We ran r²SCAN+rVV10 on SnSi4 (I41/a) and found that its modulus of rigidity is 56 GPa and its Young's modulus is 138 GPa.

We ran r²SCAN on ZnFe3 (P42/mcm, tetragonal) and found that its modulus of rigidity is 63 GPa and its Young's modulus is 165 GPa.

When iridium diboride (C2/m, monoclinic) is calculated with r²SCAN, the modulus of rigidity is 120 GPa and the Young's modulus is 317 GPa.

We ran r²SCAN on Ta3Sc6C8Br (P-31m, trigonal) and found that its modulus of rigidity is 148 GPa and its Young's modulus is 355 GPa.